When Al3InP4 (thickness 0.65 µm, doping 3e16 cm⁻³) is calculated with VASP (mBJ) (remark: an upper limit), the log10 of the tunneling current density at breakdown is -20 A/cm².
We ran Quantum ESPRESSO (PBE) on 10 um 3C-SiC with 2E15/cm3 doping (remark: an upper limit) and found that its log10 of the tunneling current density at breakdown is -20 A/cm².
When 20 um 4H-BP (dopant conc. 3.7E+15 cm-3) is calculated with VASP (PBE) (remark: an upper limit), the log10 of the tunneling current density at breakdown is -20 A/cm².
We ran VASP (PBE) on 2H-BN with a thickness of 10 µm and a doping density of 5 × 10¹⁶ cm⁻³ (remark: an upper limit) and found that its log10 of the tunneling current density at breakdown is -20 A/cm².